First-principles data

Compound; Symmetry; System; Functional; Result; measured
Ba2Pt4GeSb3; P-4m2, tetragonal; +0.8% equibiaxial strain in (110); r2SCAN meta-GGA; "lattice parameter a 4.708 Å; c lattice constant 10.65 Å; ρ 10.50 g/cm^3; mean nearest-neighbour distance 2.852 Å; d_min(Pt–first shell) 2.650 Å; distance from Pt to its farthest first-shell neighbor 2.766 Å"; -
FeCo4Ni8; C2/m, monoclinic; at 8 gigapascals; GGA-PBEsol; "lattice parameter a 7.707 Å; unit-cell edge length b 3.420 Å; c lattice constant 10.02 Å; ρ 9.605 g/cm^3; mean nearest-neighbour distance 2.412 Å; d_min(Fe–first shell) 2.423 Å"; -
zinc nitride (Zn3N2); Fmmm, orthorhombic; -2.4% uniaxial strain parallel to [001]; r2SCAN meta-GGA; "lattice parameter a 4.393 Å; unit-cell edge length b 4.404 Å; c lattice constant 11.92 Å; ρ 6.454 g/cm^3; mean nearest-neighbour distance 1.923 Å; d_min(Zn–first shell) 1.816 Å"; unstrained Zn3N2 (cubic D5_3 type, Ia-3): density = 6.22 g/cm³
CoPt2Cu3; Pmmm; -; GGA-PBEsol; "lattice parameter a 2.676 Å; unit-cell edge length b 3.562 Å; c lattice constant 7.910 Å; ρ 14.09 g/cm^3; mean nearest-neighbour distance 2.554 Å; d_min(Cu–first shell) 2.485 Å"; -
ScICl; P1, triclinic; -; r2SCAN+D3(BJ); "lattice parameter a 7.483 Å; unit-cell edge length b 7.592 Å; c lattice constant 7.841 Å; ρ 3.921 g/cm^3; mean nearest-neighbour distance 2.686 Å; d_min(Cl–first shell) 2.545 Å"; -
CsReCl6; R-3m, rhombohedral; -; r2SCAN meta-GGA; "lattice parameter a 6.823 Å; c lattice constant 18.46 Å; ρ 3.559 g/cm^3; mean nearest-neighbour distance 2.509 Å; d_min(Cl–first shell) 2.320 Å; distance from Cl to its farthest first-shell neighbor 2.320 Å"; -
TaPd; P4/nmm, tetragonal; -; r2SCAN meta-GGA; "lattice parameter a 3.288 Å; c lattice constant 6.065 Å; ρ 14.56 g/cm^3; mean nearest-neighbour distance 2.695 Å; shortest interatomic distance involving Pd 2.695 Å"; -
ScAg5; C2/m, monoclinic; -; r2SCAN meta-GGA; "lattice parameter a 9.340 Å; unit-cell edge length b 4.031 Å; c lattice constant 5.990 Å; ρ 9.041 g/cm^3; mean nearest-neighbour distance 2.902 Å; lattice parameter β (conventional cell) 107.9 degrees"; -